formula; space group; theory; result
Y3RuIr2In2Sn; No. 38; r2SCAN; "average partial charge on yttrium by Bader partitioning 1.70 e; average partial charge on ruthenium by Bader partitioning -1.26 e; average partial charge on iridium by Bader partitioning -1.91 e; average partial charge on indium by Bader partitioning 0.01 e; average partial charge on tin by Bader partitioning -0.03 e"
Mg3Cu4P4; No. 71; r2SCAN; "average partial charge on magnesium by Bader partitioning 1.67 e; average partial charge on copper by Bader partitioning 0.10 e; average partial charge on phosphorus by Bader partitioning -1.35 e"
Ti6NiC4; No. 63; r2SCAN; "average partial charge on titanium by Bader partitioning 1.59 e; average partial charge on nickel by Bader partitioning -1.77 e; average partial charge on carbon by Bader partitioning -1.94 e"
LaBePuN3; No. 2; r2SCAN; "average partial charge on lanthanum by Bader partitioning 1.91 e; average partial charge on beryllium by Bader partitioning 1.68 e; average partial charge on plutonium by Bader partitioning 2.03 e; average partial charge on nitrogen by Bader partitioning -1.87 e"
ZrPd8Bi2; P-1; r2SCAN; "average partial charge on zirconium by Bader partitioning 1.74 e; average partial charge on palladium by Bader partitioning -0.34 e; average partial charge on bismuth by Bader partitioning 0.49 e"
Ti4AuAlN2; No. 187; r2SCAN; "average partial charge on titanium by Bader partitioning 1.46 e; average partial charge on gold by Bader partitioning -1.19 e; average partial charge on aluminum by Bader partitioning -0.85 e; average partial charge on nitrogen by Bader partitioning -1.90 e"
Mn4NiAuN2; P-6m2; r2SCAN; "average partial charge on manganese by Bader partitioning 1.08 e; average partial charge on nickel by Bader partitioning -0.52 e; average partial charge on gold by Bader partitioning -0.67 e; average partial charge on nitrogen by Bader partitioning -1.56 e"
ScNi2B2; I4/mmm; r2SCAN; "average partial charge on scandium by Bader partitioning 1.67 e; average partial charge on nickel by Bader partitioning -0.22 e; average partial charge on boron by Bader partitioning -0.62 e"
Ba2FePtO6; No. 166; r2SCAN+U; "average partial charge on barium by Bader partitioning 1.62 e; average partial charge on iron by Bader partitioning 1.87 e; average partial charge on platinum by Bader partitioning 1.73 e; average partial charge on oxygen by Bader partitioning -1.14 e"
Nowotny chimney-ladder Rh17Ge22; -; r2SCAN; "average partial charge on rhodium by Bader partitioning -0.50 e; average partial charge on germanium by Bader partitioning 0.38 e"
Ba2Sr2CaTi5O15; Pm; r2SCAN; "average partial charge on barium by Bader partitioning 1.57 e; average partial charge on strontium by Bader partitioning 1.63 e; average partial charge on calcium by Bader partitioning 1.64 e; average partial charge on titanium by Bader partitioning 2.32 e; average partial charge on oxygen by Bader partitioning -1.31 e"
LaNi3Ga2; No. 191; r2SCAN; "average partial charge on lanthanum by Bader partitioning 1.41 e; average partial charge on nickel by Bader partitioning -0.46 e; average partial charge on gallium by Bader partitioning -0.01 e"